Calculated properties

low-density amorphous InGaZnO<sub>4</sub> (5.53 g/cm³), O atom (bonded to 1 In, 1 Ga and 2 Zn; 3.82 Å from the defect) at interstitial H (charge -1; as H on metal; nearest metals In at 1.8 Å, In at 2.0 Å, In at 3.3 Å, Zn at 3.4 Å and Ga at 3.4 Å) by LAK on r2SCAN geometries (remark: such values missed their lab check; a learned potential made the glass; usually not the lowest form at this charge; the sign means little, as η is near 1) => C_Q(¹⁷O) -2.58 MHz